Simulation summary

RbGeCl3 in R3m by r2SCAN -> ρ 2.75 g/cc, E_hull (compound itself excluded from the hull) 35 meV per atom, E_coh 3.18 eV per atom